DFT results

Formula	Case	Method	Remark	Result
Co(CH2CHCH2)(CO)3 adsorbed on Si-terminated CoSi2(111) precovered with 16.1 Si per nm²	1.49 nm² cell	r2SCAN+rVV10//rev-vdW-DF2	the same calculation in rev-vdW-DF2 missed its lab check on clean surfaces	Ead (negative = bound) -1.22 eV
CO adsorbed on bare diamond(100), with symmetric dimers (2×1)	coverage 0.99 per nm², intact	HSE06-D3//r2SCAN+rVV10	the same calculation in r2SCAN+rVV10 missed its lab check	energy of adsorption, negative when adsorption is favorable -1.54 eV
WO2Cl2 adsorbed on Si-terminated tetragonal WSi2(112) precovered with 5.6 I per nm²	1.24 nm² cell	rev-vdW-DF2	this method missed its lab check on clean surfaces; the surface itself rearranges; the layer rearranges into a lower form than its reference; an adsorbed state may be short-lived; may include a further rebuilding of the surface	Ead (negative = bound) -1.25 eV
AlH(CH3)2 adsorbed on Al-terminated Al3Ta(110) precovered with 5.7 I per nm²	1.4 nm² cell	r2SCAN+rVV10//rev-vdW-DF2	the same calculation in rev-vdW-DF2 missed its lab check on clean surfaces; an adsorbed state may be short-lived	Ead (negative = bound) -1.56 eV
XeF2 on the 2×1 Ge(100) surface, each dimer half OH- and half H-terminated, with the OH ends all on one side of the row	undissociated, 0.78 molecules/nm²	r2SCAN+rVV10	not checked against measurements; at best metastable, as a reacted form is lower in r2SCAN+rVV10	energy of adsorption, negative when adsorption is favorable -0.47 eV
AlCl3 adsorbed on Al-terminated γ-TiAl(110) precovered with 17.5 Al per nm²	simulation cell of 1.37 nm² in the surface plane	RPBE//rev-vdW-DF2	the same calculation in rev-vdW-DF2 missed its lab check on clean surfaces	Ead (negative = bound) -0.74 eV; change in adsorption energy relative to the clean surface (positive = weaker binding) 0.49 eV
CF2 on GaAs(100)-(2×2) whose top layer is As dimers, each capped by one H	undissociated, 0.78 molecules/nm²	ωB97M-V//r2SCAN+rVV10	not checked against measurements; at best metastable, as a reacted form is lower in r2SCAN+rVV10; a bond of the surface opens	energy of adsorption, negative when adsorption is favorable -1.20 eV
ZrCp(NMe2)3 adsorbed on bare NiSi(010), in the setting Pnma, whose b is the shortest axis	undissociated, 0.44 molecules/nm²	rev-vdW-DF2	not checked against measurements; partly dissociated, with a bond stretched by over 18%; the thin slab distorts; the surface is metastable, as it has a lower form	energy of adsorption, negative when adsorption is favorable -2.49 eV
CH3OH adsorbed on Mo(110) precovered with 2.3 acac per nm²	1.75 nm² cell, acac: acetylacetonate	rev-vdW-DF2	this method missed its lab check on clean surfaces; the layer has a lower arrangement that the search missed	Ead (negative = bound) -0.86 eV
CH3 adsorbed on the Si-terminated (112) surface of tetragonal MoSi2 precovered with Si at 16.9 nm⁻²	simulation cell of 1.24 nm² in the surface plane	r2SCAN+rVV10//rev-vdW-DF2	the same calculation in rev-vdW-DF2 missed its lab check on clean surfaces; the surface itself rearranges; the layer rearranges into a lower form than its reference; the layer has a lower arrangement that the search missed	Ead (negative = bound) -2.96 eV
adsorbed Co(CO)3(NO) on a bare monoclinic ZrO2 (-111) surface	undissociated, 0.75 molecules/nm²	HSE06-D3//r2SCAN+rVV10	not checked against measurements	energy of adsorption, negative when adsorption is favorable -1.56 eV
SiH2(NHtBu)2 adsorbed on bare β-Ga2O3(010)	undissociated, 0.49 molecules/nm²	r2SCAN+rVV10	not checked against measurements; the surface is metastable, as it has a lower form; at best metastable, as a reacted form is lower in r2SCAN+rVV10; a bond of the surface opens	energy of adsorption, negative when adsorption is favorable -3.50 eV